First-principles data

As1 Nb1 P1 Ta1(010) [Imm2], 6.9 Å thin film / PBEsol (remark: doubtful: it includes the strain energy of another functional's geometry) / surface energy: 2.67 J/m2
zinc-blende GaBi(110) [F-43m], 6.8 Å thin film / PBE+D3(BJ) (remark: doubtful: it includes the strain energy of another functional's geometry) / surface energy: 0.52 J/m2
Al4 As5 Ga1(11-20) [R3m], 4.1 Å thin film / PBE+D3(BJ) (remark: doubtful: it includes the strain energy of another functional's geometry) / surface energy: 0.77 J/m2
Ag1 F4 Li1(001) [P21/c], 8.1 Å thin film / PBE+D3(BJ) (remark: doubtful: it includes the strain energy of another functional's geometry) / surface energy: 0.35 J/m2